PBE gives TaLi7O6 (R3, no. 146) (biaxial ε_∥ = +0.5%, (0001) plane) an ε_zz (z normal to the (0001) plane) of -0.345 %.
PBE predicts that NiCr2P (I-4, no. 82) has a largest local magnetic moment (spin contribution) of 0.000 μ_B.
PBE predicts that NbTa2C3 (P-3m1, no. 164) has a crystal density of 12.08 g/cm³, a mean nearest-neighbor separation of 2.233 Å, a unit-cell parameter a of 3.167 Å, a cell length c of 7.765 Å and an average distance from the Nb site to its 6 nearest neighbors of 2.250 Å.
PBE predicts that Ti3HfCN3 (Amm2) (+1.5% biaxial strain in the (100) plane) has a longest N–X distance (X = first-shell neighbor) of 2.273 Å and an ε_zz (z normal to the (100) plane) of -0.863 %.
MACE-MPA-0 (machine-learned potential) predicts that PtAg (P3m1, no. 156) has a V/N of 17 Å³ per atom.
PBE gives an atomically thin sheet of ordered Sn0.5Ge0.5Se (+1.6% in-plane uniaxial strain perpendicular to the shortest lattice vector) a strain energy per atom of 0.283 meV/atom and a uniaxial stress as force per unit width (positive for tension) of 0.154 N/m.
LDA predicts that Sn2PbAu2Zn (R3m, no. 160) (using the MgAu2PbSn2 cell parameters) has a density of states within about 0.2 eV of the Fermi energy of 0.382 states/eV per atom.
When B (β, R-3m) is measured, the band gap is 1.53 eV (direct). HSE06 gives α-B (R-3m) a calculated VBM–CBM gap of 2.1 eV.
PBE gives an atomically thin sheet of ordered MoS0.5Se1.5 (remark: doubtful) an EA of 4.2 eV.
TPSS predicts that an atomically thin sheet of BiSbSTe2 (ε_biax = +0.5% in plane) (remark: doubtful: the k-points may have missed a band edge, or a crossing of bands) has an ionisation energy of 5.3 eV.
PBEsol gives Ca3NSb (Pm-3m) (remark: without LO-TO splitting) a highest-frequency Γ mode without LO–TO splitting of 317 cm⁻¹.
MACE-MPA-0 (machine-learned potential) gives WSiC2 (P3m1, no. 156) (biaxial ε_∥ = -0.75%, (0001) plane) a strain energy per atom of 1.630 meV/atom and a mean in-plane stress σ_∥ (positive = tensile) of -3.120 GPa.
r2SCAN predicts that MoWVSi6 (Fmm2, no. 42) (sheared by +6.75% between the [100] and [010] axes) has a density of states within about 0.2 eV of the Fermi energy of 0.326 states/eV per atom.
PBEsol gives SnC (P63mc) (-0.8% uniaxial strain along [1-100]) a V/N of 16 Å³ per atom.
PBEsol predicts that ordered In0.75Al0.25As (Cm, no. 8) has a V/N of 27 Å³ per atom.
r2SCAN predicts that Pt2SeTe3 (P-1) (remark: doubtful: it includes the strain energy of another functional's geometry) has a ΔE relative to the Cm configuration of 0.001 meV/atom.